compound; system; functional; remark; result
Hdmpd adsorbed on Ru(0001); Hdmpd: 2,4-dimethyl-1,3-pentadiene; optB88-vdW//rev-vdW-DF2; the same calculation in rev-vdW-DF2 missed its lab check on binding energies; "free energy of adsorption with harmonic vibrational contributions at 200 °C and 10 Pa -0.91 eV; free energy of adsorption with harmonic vibrational contributions at 300 °C and 10 Pa -0.60 eV; free energy of adsorption with harmonic vibrational contributions at 400 °C and 10 Pa -0.30 eV"
wurtzite-type GaN with gadolinium substituted on 16.7% of the cation sites; (0001) epitaxial film, +2% biaxial strain, alloy modeled by one Ga40Gd8N48 SQS, polarization reversal of 48 formula units along the lowest path found without constraints; HSE06 on r2SCAN+rVV10 geometries; not checked against measurements; ΔEsw (switching barrier) 75.7 meV per formula unit
HF-mediated hydrolytic cleavage of the silicon–hydrogen bond of SiH(SiH3)2-H (a molecular model of silicon) in water; 3 additional explicit water molecules, 1 M etchant, associative mechanism; LC-ωPBE-D3(BJ)/SMD//B3LYP-D4; this method missed its lab check; "G_rel of the reactant complex (RC) at 25 °C, with the infinitely separated reactants set to zero 30.8 kJ mol⁻¹; ΔG_TS1 referenced to the separate reactants (Si–O bond making and H transfer, T = 25 °C) 131.7 kJ mol⁻¹; ΔG(INT) vs. separated reactants (adduct, 25 °C) 127.2 kJ mol⁻¹; ΔG(separated reactants → product complex) at 25 °C -14.2 kJ mol⁻¹"
gaseous ReH; name: rhenium monohydride; PBE0-D3(BJ)//ωB97X-D3(BJ); not checked against measurements; "VIE 7.27 eV; adiabatic ionization energy (AIE) 7.27 eV; vertical electron affinity 0.72 eV; AEA 0.80 eV"
conversion of adsorbed Ti(NH2)Br4 to adsorbed Ti(HBr)(NH)Br3 on the N/Ti-terminated TiN(100) surface; -; harmonic transition-state theory on r2SCAN+rVV10//rev-vdW-DF2; the same calculation in rev-vdW-DF2 missed its lab check on barriers; "log10 kf(200 °C) in s⁻¹ -0.2; log10 kf(300 °C) in s⁻¹ 2.3; log10 kf(400 °C) in s⁻¹ 4.0; decadic logarithm of the backward rate coefficient in s⁻¹ at 300 °C 11.6"
amorphous InGaZnO4 of low density (5.53 g/cm³); "Ga atom (bonded to 4 O; 3.88 Å from the defect) at an O vacancy holding one H (charge -1; as H on metal; the missing O was bonded to 2 In and 1 Zn; nearest metals In at 2.0 Å, In at 2.1 Å, Zn at 2.7 Å, Zn at 3.5 Å and In at 3.6 Å)"; r²SCAN; "not checked against measurements; a learned potential made the glass; it may ionize in a larger cell; metals trap two of the electrons, and in HSE06 such forms are almost never as stable as charge +1; without the cell's charged background, about 0.2 eV higher per unit of positive charge; with the core hole its sign may differ"; "initial-state ΔBE(Ga 1s) vs. the Ga mean in the defect-free film -0.21 eV; initial-state Ga 1s core-level binding energy shift relative to the same atom in the defect-free structure 0.11 eV"
amorphous Ta2O5 with 4.7 OH per nm²; "H2O adsorbed on a full inhibitor layer of acetic acid (bound by AcOH + OH* → C2H3O2* + H2O; 3.9 per nm²), 1.27 nm² cell, gas at 10 Pa"; transition-state theory on rev-vdW-DF2//r2SCAN+rVV10; "r2SCAN+rVV10 missed its lab check on layers' densities and losses; includes a rearrangement of the surface; one patch of a glass that a learned potential made; the reference surface relaxed to a lower form; the slab has a lower form"; lg θeq for molecular adsorption at 250 °C, with no reactions considered -3.5
a-Ga-Zn-O (cation ratio Ga:Zn = 1:5); "Zn atom (neighbours O at 1.95, 1.96, 1.98 and 2.00 Å; nearest metal Zn at 2.75 Å; 4.33 Å from the defect) at an O vacancy (charge +1; the missing O was bonded to 1 Ga and 3 Zn; nearest metals Ga at 1.7 Å, Zn at 1.8 Å, Zn at 2.8 Å, Zn at 2.8 Å and Zn at 3.1 Å)"; r²SCAN; "a learned potential made the glass; this form is never the stable one in HSE06"; "s-projected atomic spin population (PAW sphere) 0.003 electrons; α minus β p-electron population in the atom's PAW sphere 0.004 electrons; d-projected spin population within the atomic PAW sphere 0.003 electrons"
wurtzite-type BeO with zinc substituted on 41.7% of the cation sites; zero stress, one Be28Zn20O48 special quasirandom structure (SQS), single-domain; HSE06; "not checked against measurements; uncertain, as one strain is very soft"; "piezoelectric charge coefficient (d33) 3.1 pm/V; piezoelectric charge coefficient (d31) -0.7 pm/V; piezoelectric charge coefficient (d15) 1.2 pm/V"
thermal ALD of PtSi on Si-terminated PtSi(011) (axes b < a < c) from PtCl2(CO)2, then SiH4, then H2; doses: 10 Pa for 2 s then 100 Pa for 10 s then 100 Pa for 10 s, with 5 s purges; a mean-field microkinetic model on optB88-vdW//rev-vdW-DF2 (worse than guessing on published processes); "this model missed its lab check; growth from the precursor alone may be false; the model has no sink for the precursor's carbon, so any that stays limits growth; no sign that the precursor is stable; some by-products' volatility is assumed; saturation is unsure, as dense layers rebuild the surface; a dose's limit may be the assumed depth at some temperatures"; atomic layer deposition window, upper temperature (scanned 50–400 °C) 400 °C
dried amorphous SiO2 surface with strained, exposed Si and a free OH density of 1.4 nm⁻²; "O atom (in CO2; bonded to C; accepting an H bond from O) of reacted CO2 (inserted into a surface Si-O bond), 0.69 nm⁻² coverage"; r2SCAN ΔSCF on r2SCAN+rVV10 geometries; "its lab check passed, but had no case like this; one small patch, and a learned potential made the glass; the surface is metastable, as it has a lower form; other products may be lower"; "oxygen 1s ionisation energy referred to the adsorbate-free surface's vacuum level after calibration against a single measured line 538.04 eV; ΔBE(O 1s) vs. the substrate peak -0.13 eV; O 1s core-level shift excluding final-state screening, relative to the same line of the substrate -0.37 eV; final-state component of the O 1s CLS (referenced to the substrate line) 0.24 eV"
gas-phase dissociation nPrOH⁺ → CH3CH2CHOH⁺ + H; parent molecule: 1-propanol; ωB97M-V//ωB97X-D3(BJ); not checked against measurements; dissociation energy (T = 0 K) 0.68 eV